Computed values

Hf2IrCu in Fm-3m, #225 / r²SCAN / Hf 5d orbital occupancy per atom 3.1 / occupied Hf 5d band centre relative to E_F -3.03 eV / Ir 5d orbital occupancy per atom 7.9 / occupied Ir 5d band centre relative to E_F -3.69 eV / Cu 3d orbital occupancy per atom 9.7 / occupied Cu 3d band centre relative to E_F -3.55 eV
KCuSbI6 in C2, #5 / r²SCAN+U+rVV10 / EFG tensor eigenvalue V_zz for K -0.95 ×10²¹ V/m² / η_Q(K) 0.21 / K quadrupolar coupling constant C_Q (absolute value) 1.38 MHz / highest ν_NQR(K) 0.696 MHz / EFG tensor eigenvalue V_zz for Cu -2.15 ×10²¹ V/m² / η_Q(Cu) 0.93
MgCu2Zn2 in R-3m / r²SCAN / Cu 3d orbital occupancy per atom 9.8 / occupied Cu 3d band centre relative to E_F -3.43 eV / Zn 3d orbital occupancy per atom 10 / occupied Zn 3d band centre relative to E_F -7.75 eV
CuVTe2 in P2_1/m, #11 / r²SCAN / C11 91.5 GPa / C12 32.0 GPa / C13 30.8 GPa / C22 105 GPa / C23 38.3 GPa / C33 114 GPa
Pb4SeCl6 in Cm, #8 / r²SCAN+rVV10 / energy separation between the two highest valence bands 0.19 eV
Ca2Rh3PdSn4 in P-4m2, #115 / r²SCAN / (ρλ)_max (worst transport axis) 25.0 ×10⁻¹⁶ Ω m²
FrAmTe2 in R-3m, #166 / r²SCAN+rVV10 / magnetization 0.42 T / Fermi-level spin polarization 100 %
CsRb2Mn3Cl9 in R-3m / HSE / size of the largest magnetic moment inside any manganese atomic sphere 4.46 μB
La3Ni4Zn7 in C2/m / r²SCAN / La 5d contribution to N(E_F) in states per eV per La atom 0.95 / La 4f contribution to N(E_F) in states per eV per La atom 0.11 / Ni 3d contribution to N(E_F) in states per eV per Ni atom 0.46 / Zn 3d contribution to N(E_F) in states per eV per Zn atom 0.009
SrY2Sn9 in P4/mmm, #123 / r²SCAN / (ρλ)_max (worst transport axis) 12.2 ×10⁻¹⁶ Ω m²
Ra2VCl6 in P21/c / HSE / calculated E_g 3.76 eV
MgCuGa in Imma / r²SCAN / imaginary part of the interband dielectric function at 3 eV 12 / imaginary part of the interband dielectric function at 5 eV 4.6
ScHfZnAl in F-43m, #216 / r²SCAN / 450 nm reflectance 54 % / 550 nm reflectance 55 % / 633 nm reflectance 58 % / 650 nm reflectance 58 %
NdGdZn2As2O2 in P4mm, #99 / HSE (remark: 4f levels left out) / calculated E_g 1.72 eV
BaAu4Bi in F-43m, #216 / r²SCAN / ω_p 3.62 eV / root-mean-square Fermi velocity 6.36 ×10⁵ m/s / ρ_0λ product 24.4 ×10⁻¹⁶ Ω m²
La2ScPd2 in P4/mbm, #127 / r²SCAN / average volume per atom 25.2 Å³/atom
NpTeO6 in R-3 / r²SCAN / magnetic moment 0.00 μB per atom
RbVSe2 in Fddd / r²SCAN+rVV10 / E_hull 64 meV per atom / cohesive energy 3.93 eV per atom / crystal density 4.03 g cm⁻³
CsYZnSe3 in Cmcm / r²SCAN+rVV10 shifted to the HSE06 gap / refractive index n along [100] at λ = 589 nm 2.45 / refractive index n_b at 589 nm 2.32 / index of refraction along c at a wavelength of 589 nm 2.46
K2SnSeS in P21/m / r²SCAN+rVV10 shifted to the HSE06 gap / calculated absorption onset relative to the band gap 0.18 eV / direct absorption edge (α = 10 μm⁻¹) 2.97 eV / coefficient of direct absorption for 589 nm light 1.2 per μm / photovoltaic efficiency limit of a 0.5 μm film from direct optical transitions 18.1 %
Hf6FeZn2 in P-62m / r²SCAN / ω_p 2.86 eV / root-mean-square Fermi velocity 2.38 ×10⁵ m/s / ρ_0λ product 16.4 ×10⁻¹⁶ Ω m² / plasma frequency along the direction where it is lowest 1.82 eV / plasma frequency along the direction where it is highest 4.22 eV / resistivity–mean free path product along the best axis 8.93 ×10⁻¹⁶ Ω m²
Mn2Pd3Au6 in C2/m / r²SCAN / formation energy per atom -0.28 eV per atom
NaCeP2Se6 in P2_1/c, #14 / r²SCAN+rVV10 / formation energy per atom -0.92 eV per atom
Na6PtGe2 in R-3m, #166 / r²SCAN / calculated E_g 0.00 eV